compound & case & functional & remark & result \\
\hline
a-GaZnO (Ga:Zn = 1:5) & Zn atom (bonded to 4 O; 3.82 Å from the defect) at interstitial H (charge +1; as a hydroxyl; nearest metals Zn at 2.3 Å, Zn at 2.3 Å, Zn at 2.5 Å, Zn at 2.6 Å and Zn at 2.6 Å) & r2SCAN & such values missed their lab check; a learned potential made the glass & quadrupole coupling C_Q of ⁶⁷Zn 20.2 MHz; field-gradient asymmetry η 0.74 \\
a-InZnO (In:Zn = 1:5) & Zn atom (bonded to 4 O; 3.94 Å from the defect) at an O vacancy holding two H (charge +2; as one H on metal and a hydroxyl; the missing O was bonded to 2 In and 2 Zn; nearest metals Zn at 1.9 Å, Zn at 1.9 Å, In at 2.6 Å, In at 2.9 Å and Zn at 3.3 Å) & r2SCAN & such values missed their lab check; a learned potential made the glass & quadrupole coupling C_Q of ⁶⁷Zn 23.2 MHz; field-gradient asymmetry η 0.08 \\
a-InZnO (In:Zn = 1:3) & Zn atom (bonded to 4 O; 3.19 Å from the defect) at an O vacancy (charge 0; the missing O was bonded to 2 In and 2 Zn; nearest metals Zn at 1.8 Å, In at 2.2 Å, In at 2.2 Å, Zn at 2.4 Å and Zn at 3.1 Å) & LAK on r2SCAN geometries & such values missed their lab check; a learned potential made the glass; it may ionize in a larger cell & quadrupole coupling C_Q of ⁶⁷Zn 24.6 MHz \\
a-GaZnO (Ga:Zn = 1:1) & Zn atom (with a share of the trapped electrons; neighbours O at 1.85 and 2.36 Å; nearest metal Ga at 2.39 Å; 1.89 Å from the defect) at an O vacancy (charge 0; the missing O was bonded to 2 Ga and 1 Zn; nearest metals Ga at 1.7 Å, Zn at 1.9 Å, Ga at 2.9 Å, Ga at 3.0 Å and Ga at 3.6 Å) & LAK on r2SCAN geometries & such values missed their lab check; a learned potential made the glass; includes a lasting rearrangement of the glass & quadrupole coupling C_Q of ⁶⁷Zn -53.3 MHz; field-gradient asymmetry η 0.36 \\
amorphous Ga-Zn oxide (Ga:Zn = 1:2) & Zn atom (bonded to 4 O; 3.36 Å from the defect) at an O vacancy holding one H (charge +1; as H on metal; the missing O was bonded to 1 Ga and 2 Zn; nearest metals Ga at 1.7 Å, Zn at 2.0 Å, Zn at 2.1 Å, Ga at 3.0 Å and Zn at 3.4 Å) & HSE06 on r2SCAN geometries & such values missed their lab check; a learned potential made the glass & quadrupole coupling C_Q of ⁶⁷Zn 14.3 MHz \\
amorphous InGaZnO₄ & Zn atom (bonded to 5 O; 3.54 Å from the defect) at an O vacancy with one H 2.7 Å away (charge -1; as H on metal; the missing O was bonded to 1 In and 3 Zn; the metals nearest to the vacant site are In at 1.4 Å, Zn at 2.2 Å, Zn at 2.4 Å, Zn at 3.0 Å and In at 3.2 Å) & r2SCAN & such values missed their lab check; a learned potential made the glass; metals trap two of the electrons, and in HSE06 such forms are almost never as stable as charge +1; includes a lasting rearrangement of the glass; the sign means little, as η is near 1 & quadrupole coupling C_Q of ⁶⁷Zn -7.9 MHz; field-gradient asymmetry η 0.96 \\
amorphous Ga-Zn oxide (Ga:Zn = 2:1) & Zn atom (bonded to 4 O; to 3 O without the defect; 3.70 Å from the defect) at an O vacancy holding one H (charge -1; as H on metal; the missing O was bonded to 2 Ga and 1 Zn; nearest metals Ga at 1.8 Å, Ga at 1.9 Å, Ga at 3.1 Å, Ga at 3.1 Å and Zn at 3.3 Å) & HSE06 on r2SCAN geometries & such values missed their lab check; a learned potential made the glass; metals trap two of the electrons & quadrupole coupling C_Q of ⁶⁷Zn 8.7 MHz \\
amorphous In-Ga-Zn oxide (In:Ga:Zn = 1:1:4) & Zn atom (bonded to 4 O at 1.96 to 2.00 Å), defect-free, quenched sample 6 & LAK on r2SCAN geometries & such values missed their lab check; a learned potential made the glass & quadrupole coupling C_Q of ⁶⁷Zn -19.1 MHz \\